(1 1 2)-oriented MgZnSe2 surface (P-4m2) by r2SCAN+rVV10 -> surface energy σ 0.58 J/m²
(11-20)-oriented Fe5Si surface (P-3m1) by r²SCAN -> surface energy σ 2.27 J/m²
Sr3Au8 (Immm), (114) surface by r²SCAN -> surface energy σ 0.61 J/m²
(0 1 0)-oriented Ga8O5(BO4)(BO3)3 surface (Cm) by r²SCAN -> surface energy σ 1.30 J/m²
(1 0 1)-oriented Al2CTe surface (I-42d) by r2SCAN+rVV10 -> surface energy σ 1.17 J/m²
(10-14)-oriented SrZn(CO3)2 surface (R-3) by r²SCAN -> surface energy σ 0.43 J/m²
(0001)-oriented Nb2AlB6 surface (P6/mmm) by r²SCAN -> surface energy σ 1.34 J/m²
(1 1 3)-oriented Ce3OsSi surface (Fmmm) by r²SCAN -> surface energy σ 1.04 J/m²
TiBe (Pm-3m), (210) surface by GGA-PBEsol -> surface energy σ 2.88 J/m²
Li3TbTe3 (R-3), (11-23) surface by r2SCAN+rVV10 -> surface energy σ 0.41 J/m²
(0001)-oriented NaBa2N surface (R3m) by r²SCAN -> surface energy σ 0.25 J/m²
chalcopyrite LiInTe2 (I-42d), (110) surface by r²SCAN -> surface energy σ 0.34 J/m²